DFT results

Task: estimate the r2SCAN with spin–orbit coupling result for Rb2Pd3S4 (space group Fmmm) (remark: The undoped crystal's own electrons and holes change the coefficient by 10 μV/K or more up to 10¹⁸ per cm³ at 900 K, and the second set's often at heavier doping and lower temperature too. Those values hang on the gap, and on giving electrons and holes the same relaxation time. r2SCAN usually makes a gap too narrow. HSE06 gives these bands a gap of 2.20 eV).
Answer: undoped carriers of each sign (900 K) 1.8e+17 per cm³